Within r2SCAN+D3(BJ), a neutral vacant gallium site (VGa) (site 1 of 4) in ordered GaTe₀.₂₅S₀.₇₅ in P3m1 (32-atom simulation cell) (remark: doubtful: the moment doesn't fit the electron count, so bands are partly filled on this k-mesh) is found to have a net spin moment of the cell of 0.750 μB and a largest spin moment on one atom of 0.060 μB. S1 Se1 W1 in Cm was studied in GFN1-xTB (tight binding) (remark: doubtful: it relaxed to a cell whose proportions differ from the given one's by over 8%), where its shear modulus (Hill average) equals 40.16 GPa, its Young's modulus (Hill average) equals 98.23 GPa, its energy of mixing from WS2 and WSe2 in the R3m structure equals -21.49 meV/atom and its Poisson's ratio (Hill average) equals 0.223. Within sX-LDA, Al1 As5 B2 Ga2 in R3m is found to have a calculated widest gap near the Fermi level of 0.621 eV and a calculated gap between filled and empty levels of 0.621 eV. Neutral tantalum on the strontium site (TaSr) in Ni1 O6 Sr2 Ta1 in I4/m (40-atom simulation cell, with respect to the elemental phases) was studied in DFT (r2SCAN), where its formation energy equals 0.2 eV.